Computed values

YMgZn in Pnma / r2SCAN (remark: metallic, and in good metals electrons carry most of the heat) / ratio of bulk modulus to shear modulus: 1.82 / longitudinal sound velocity: 4.73 km s⁻¹ / vt: 2.67 km s⁻¹ / Debye sound velocity vD: 2.97 km s⁻¹ / T_Debye: 314 K / amorphous limit of the lattice thermal conductivity: 0.71 W/m-K
Ti3O5 in P2/c / r²SCAN+U / ratio of bulk modulus to shear modulus: 2.44 / longitudinal sound velocity: 8.39 km s⁻¹ / vt: 4.32 km s⁻¹ / Debye sound velocity vD: 4.84 km s⁻¹ / T_Debye: 649 K / amorphous limit of the lattice thermal conductivity: 1.9 W/m-K
monoclinic Al(HPO4)(H2PO4)·H2O in P21/c, #14 / r²SCAN+rVV10 / ratio of bulk modulus to shear modulus: 1.45 / longitudinal sound velocity: 6.30 km s⁻¹ / vt: 3.78 km s⁻¹ / Debye sound velocity vD: 4.18 km s⁻¹ / T_Debye: 598 K / amorphous limit of the lattice thermal conductivity: 1.8 W/m-K
orthorhombic YPdPtAg in Pmmm, #47 / r2SCAN (remark: metallic, and in good metals electrons carry most of the heat) / ratio of bulk modulus to shear modulus: 2.72 / longitudinal sound velocity: 4.14 km s⁻¹ / vt: 2.05 km s⁻¹ / Debye sound velocity vD: 2.30 km s⁻¹ / T_Debye: 262 K / amorphous limit of the lattice thermal conductivity: 0.67 W/m-K
BaSr3Co4O12 in P1 / r²SCAN+U / ratio of bulk modulus to shear modulus: 2.07 / longitudinal sound velocity: 5.13 km s⁻¹ / vt: 2.78 km s⁻¹ / Debye sound velocity vD: 3.11 km s⁻¹ / T_Debye: 398 K / amorphous limit of the lattice thermal conductivity: 1.1 W/m-K
hexagonal TlV3O6(SeO3)2 in P63, #173 / r2SCAN / ratio of bulk modulus to shear modulus: 1.63 / longitudinal sound velocity: 3.67 km s⁻¹ / vt: 2.13 km s⁻¹ / Debye sound velocity vD: 2.37 km s⁻¹ / T_Debye: 292 K / amorphous limit of the lattice thermal conductivity: 0.76 W/m-K
tetragonal HfMoAg in P4/nmm, #129 / r2SCAN (remark: metallic, and in good metals electrons carry most of the heat) / ratio of bulk modulus to shear modulus: 2.32 / longitudinal sound velocity: 4.64 km s⁻¹ / vt: 2.43 km s⁻¹ / Debye sound velocity vD: 2.72 km s⁻¹ / T_Debye: 310 K / amorphous limit of the lattice thermal conductivity: 0.77 W/m-K
tetragonal Na2NpGeO6 in P42/m, #84 / r2SCAN / ratio of bulk modulus to shear modulus: 4.70 / longitudinal sound velocity: 3.98 km s⁻¹ / vt: 1.62 km s⁻¹ / Debye sound velocity vD: 1.84 km s⁻¹ / T_Debye: 228 K / amorphous limit of the lattice thermal conductivity: 0.70 W/m-K
NaBrO4·H2O in C2/c / r2SCAN / ratio of bulk modulus to shear modulus: 2.05 / longitudinal sound velocity: 3.29 km s⁻¹ / vt: 1.79 km s⁻¹ / Debye sound velocity vD: 1.99 km s⁻¹ / T_Debye: 253 K / amorphous limit of the lattice thermal conductivity: 0.69 W/m-K
tetragonal HfCoBN in P4/nmm, #129 / r2SCAN (remark: metallic, and in good metals electrons carry most of the heat) / ratio of bulk modulus to shear modulus: 1.85 / longitudinal sound velocity: 6.57 km s⁻¹ / vt: 3.68 km s⁻¹ / Debye sound velocity vD: 4.10 km s⁻¹ / T_Debye: 568 K / amorphous limit of the lattice thermal conductivity: 1.7 W/m-K
monoclinic ordered Ba0.5Sr0.5SbAs in Pm, #6 / r²SCAN+rVV10 (remark: metallic, and in good metals electrons carry most of the heat) / ratio of bulk modulus to shear modulus: 1.71 / longitudinal sound velocity: 3.57 km s⁻¹ / vt: 2.05 km s⁻¹ / Debye sound velocity vD: 2.27 km s⁻¹ / T_Debye: 217 K / amorphous limit of the lattice thermal conductivity: 0.44 W/m-K
orthorhombic HfRhSi in Pnma, #62 / r2SCAN (remark: metallic, and in good metals electrons carry most of the heat) / ratio of bulk modulus to shear modulus: 1.88 / longitudinal sound velocity: 5.63 km s⁻¹ / vt: 3.14 km s⁻¹ / Debye sound velocity vD: 3.49 km s⁻¹ / T_Debye: 416 K / amorphous limit of the lattice thermal conductivity: 1.1 W/m-K
orthorhombic Ti3MoIn2 in Cmmm, #65 / r2SCAN (remark: metallic, and in good metals electrons carry most of the heat) / ratio of bulk modulus to shear modulus: 2.17 / longitudinal sound velocity: 5.31 km s⁻¹ / vt: 2.84 km s⁻¹ / Debye sound velocity vD: 3.17 km s⁻¹ / T_Debye: 362 K / amorphous limit of the lattice thermal conductivity: 0.90 W/m-K
monoclinic Cu8Zn2Ge in C2/m, #12 / r2SCAN (remark: metallic, and in good metals electrons carry most of the heat) / ratio of bulk modulus to shear modulus: 3.16 / longitudinal sound velocity: 4.84 km s⁻¹ / vt: 2.28 km s⁻¹ / Debye sound velocity vD: 2.57 km s⁻¹ / T_Debye: 333 K / amorphous limit of the lattice thermal conductivity: 0.99 W/m-K
trigonal ordered W0.75Mo0.25Te0.5SeS0.5 in P3m1, #156 / r²SCAN+rVV10 / ratio of bulk modulus to shear modulus: 1.43 / longitudinal sound velocity: 3.45 km s⁻¹ / vt: 2.07 km s⁻¹ / Debye sound velocity vD: 2.29 km s⁻¹ / T_Debye: 247 K / amorphous limit of the lattice thermal conductivity: 0.55 W/m-K
monoclinic Rh6PtSn in C2/m, #12 / r2SCAN (remark: metallic, and in good metals electrons carry most of the heat) / ratio of bulk modulus to shear modulus: 2.31 / longitudinal sound velocity: 5.35 km s⁻¹ / vt: 2.81 km s⁻¹ / Debye sound velocity vD: 3.14 km s⁻¹ / T_Debye: 382 K / amorphous limit of the lattice thermal conductivity: 1.0 W/m-K
tetragonal CrPt6Al in P4/mmm, #123 / r2SCAN (remark: metallic, and in good metals electrons carry most of the heat) / ratio of bulk modulus to shear modulus: 2.69 / longitudinal sound velocity: 4.53 km s⁻¹ / vt: 2.26 km s⁻¹ / Debye sound velocity vD: 2.54 km s⁻¹ / T_Debye: 308 K / amorphous limit of the lattice thermal conductivity: 0.84 W/m-K
orthorhombic CuPdIrS4 in Imma, #74 / r2SCAN (remark: metallic, and in good metals electrons carry most of the heat) / ratio of bulk modulus to shear modulus: 2.42 / longitudinal sound velocity: 5.12 km s⁻¹ / vt: 2.65 km s⁻¹ / Debye sound velocity vD: 2.96 km s⁻¹ / T_Debye: 341 K / amorphous limit of the lattice thermal conductivity: 0.87 W/m-K
cubic Sc4AgGa12 in Im-3m, #229 / r2SCAN (remark: metallic, and in good metals electrons carry most of the heat) / ratio of bulk modulus to shear modulus: 2.16 / longitudinal sound velocity: 4.69 km s⁻¹ / vt: 2.51 km s⁻¹ / Debye sound velocity vD: 2.81 km s⁻¹ / T_Debye: 323 K / amorphous limit of the lattice thermal conductivity: 0.81 W/m-K
monoclinic Na2PdF4 in P21/c, #14 / r2SCAN / ratio of bulk modulus to shear modulus: 2.53 / longitudinal sound velocity: 4.10 km s⁻¹ / vt: 2.08 km s⁻¹ / Debye sound velocity vD: 2.34 km s⁻¹ / T_Debye: 293 K / amorphous limit of the lattice thermal conductivity: 0.81 W/m-K
cubic HoPt4In in F-43m, #216 / r2SCAN (remark: metallic, and in good metals electrons carry most of the heat) / ratio of bulk modulus to shear modulus: 3.02 / longitudinal sound velocity: 4.02 km s⁻¹ / vt: 1.93 km s⁻¹ / Debye sound velocity vD: 2.17 km s⁻¹ / T_Debye: 246 K / amorphous limit of the lattice thermal conductivity: 0.64 W/m-K
orthorhombic Nb6Mn5Fe in Immm, #71 / r2SCAN (remark: metallic, and in good metals electrons carry most of the heat) / ratio of bulk modulus to shear modulus: 2.34 / longitudinal sound velocity: 6.38 km s⁻¹ / vt: 3.33 km s⁻¹ / Debye sound velocity vD: 3.72 km s⁻¹ / T_Debye: 457 K / amorphous limit of the lattice thermal conductivity: 1.2 W/m-K
Zr4Ru3Pd in Pmmm / r2SCAN (remark: metallic, and in good metals electrons carry most of the heat) / ratio of bulk modulus to shear modulus: 3.67 / longitudinal sound velocity: 5.17 km s⁻¹ / vt: 2.31 km s⁻¹ / Debye sound velocity vD: 2.61 km s⁻¹ / T_Debye: 298 K / amorphous limit of the lattice thermal conductivity: 0.80 W/m-K
cubic MnIr7 in Fm-3m, #225 / r2SCAN (remark: metallic, and in good metals electrons carry most of the heat) / ratio of bulk modulus to shear modulus: 1.61 / longitudinal sound velocity: 5.44 km s⁻¹ / vt: 3.17 km s⁻¹ / Debye sound velocity vD: 3.51 km s⁻¹ / T_Debye: 433 K / amorphous limit of the lattice thermal conductivity: 1.1 W/m-K
triclinic SrTi2F11 in P-1, #2 / r2SCAN / ratio of bulk modulus to shear modulus: 1.47 / longitudinal sound velocity: 4.23 km s⁻¹ / vt: 2.53 km s⁻¹ / Debye sound velocity vD: 2.80 km s⁻¹ / T_Debye: 342 K / amorphous limit of the lattice thermal conductivity: 0.87 W/m-K
Ba2PtCu6Ga in R-3m / r2SCAN (remark: metallic, and in good metals electrons carry most of the heat) / ratio of bulk modulus to shear modulus: 3.59 / longitudinal sound velocity: 3.64 km s⁻¹ / vt: 1.64 km s⁻¹ / Debye sound velocity vD: 1.85 km s⁻¹ / T_Debye: 203 K / amorphous limit of the lattice thermal conductivity: 0.53 W/m-K
Ba2MgAg4Sn3 in P-4m2 / r2SCAN (remark: metallic, and in good metals electrons carry most of the heat) / ratio of bulk modulus to shear modulus: 2.43 / longitudinal sound velocity: 3.43 km s⁻¹ / vt: 1.77 km s⁻¹ / Debye sound velocity vD: 1.98 km s⁻¹ / T_Debye: 197 K / amorphous limit of the lattice thermal conductivity: 0.44 W/m-K
orthorhombic Rh5Zn6 in Immm, #71 / r2SCAN (remark: metallic, and in good metals electrons carry most of the heat) / ratio of bulk modulus to shear modulus: 2.66 / longitudinal sound velocity: 5.03 km s⁻¹ / vt: 2.52 km s⁻¹ / Debye sound velocity vD: 2.82 km s⁻¹ / T_Debye: 348 K / amorphous limit of the lattice thermal conductivity: 0.96 W/m-K
orthorhombic Ca2Pd4Ga5 in Fmmm, #69 / r2SCAN (remark: metallic, and in good metals electrons carry most of the heat) / ratio of bulk modulus to shear modulus: 2.34 / longitudinal sound velocity: 4.58 km s⁻¹ / vt: 2.39 km s⁻¹ / Debye sound velocity vD: 2.67 km s⁻¹ / T_Debye: 301 K / amorphous limit of the lattice thermal conductivity: 0.74 W/m-K
cubic Sc4Ni7Ge6 in Im-3m, #229 / r2SCAN (remark: metallic, and in good metals electrons carry most of the heat) / ratio of bulk modulus to shear modulus: 2.00 / longitudinal sound velocity: 5.74 km s⁻¹ / vt: 3.15 km s⁻¹ / Debye sound velocity vD: 3.51 km s⁻¹ / T_Debye: 430 K / amorphous limit of the lattice thermal conductivity: 1.1 W/m-K
cubic ScZrFeCo in F-43m, #216 / r2SCAN (remark: metallic, and in good metals electrons carry most of the heat) / ratio of bulk modulus to shear modulus: 1.71 / longitudinal sound velocity: 5.54 km s⁻¹ / vt: 3.18 km s⁻¹ / Debye sound velocity vD: 3.53 km s⁻¹ / T_Debye: 418 K / amorphous limit of the lattice thermal conductivity: 1.0 W/m-K
orthorhombic Zr3NiPt2ZnIn2 in Amm2, #38 / r2SCAN (remark: metallic, and in good metals electrons carry most of the heat) / ratio of bulk modulus to shear modulus: 2.12 / longitudinal sound velocity: 4.82 km s⁻¹ / vt: 2.59 km s⁻¹ / Debye sound velocity vD: 2.90 km s⁻¹ / T_Debye: 328 K / amorphous limit of the lattice thermal conductivity: 0.81 W/m-K